Calculated properties

* Bi3ScSe6 [P21/m], electrons: HSE06 + spin-orbit coupling Seebeck coefficient at 300 K and a carrier concentration of 1e+21 cm⁻³ -1 μV K⁻¹
* Ag6SiO4(SeO4) [I41/amd], holes: r2SCAN + spin-orbit coupling (remark: The undoped crystal's own electrons and holes change the coefficient by 10 μV/K or more up to 10²⁰ per cm³ at 300 K, up to 10²⁰ at 600 K and up to 10²¹ at 900 K, and the second set's often at heavier doping and lower temperature too. Those values, of which some even have their sign reversed, hang on the gap, and on giving electrons and holes the same relaxation time. r2SCAN can close a real gap. HSE06 gives these bands a gap of 0.81 eV) Seebeck coefficient at 300 K and a carrier concentration of 1e+19 cm⁻³ -1 μV K⁻¹, Seebeck coefficient at 300 K and a carrier concentration of 1e+21 cm⁻³ 29 μV K⁻¹
* Al2Se5 [C2/m, monoclinic], free holes: HSE06 + spin-orbit coupling Seebeck coefficient at 300 K and a carrier concentration of 1e+18 cm⁻³ 578 μV K⁻¹, Seebeck coefficient at 300 K and a carrier concentration of 1e+19 cm⁻³ 381 μV K⁻¹, Seebeck coefficient at 300 K and a carrier concentration of 1e+20 cm⁻³ 197 μV K⁻¹, Seebeck coefficient at 300 K and a carrier concentration of 1e+21 cm⁻³ 60 μV K⁻¹
* Ba2AlTe4 [P21/m], holes: HSE06 + spin-orbit coupling Seebeck coefficient at 300 K and a carrier concentration of 1e+21 cm⁻³ 3 μV K⁻¹